HSE06 hybrid DFT gives Ga₂GeS₅ [No. 63] an onset of strong absorption (10 per μm) of 2.798 eV, a reflectance at 589 nm of 22.02 %, a refractive index at 589 nm of 2.768, an extinction coefficient at 589 nm of 0.007, a refractive index at 193 nm of 1.952 and an extinction coefficient at 193 nm of 1.548. DFT (PBEsol) gives cubic perovskite potassium cadmium trifluoride an onset of strong absorption (10 per μm) of 5.115 eV, a reflectance at 589 nm of 4.674 %, a refractive index at 589 nm of 1.552, an extinction coefficient at 589 nm of 0.000, a refractive index at 193 nm of 1.684 and an extinction coefficient at 193 nm of 0.530. Measurements on KCdF3 (Pnma) find a refractive index of 1.46 (at 589 nm).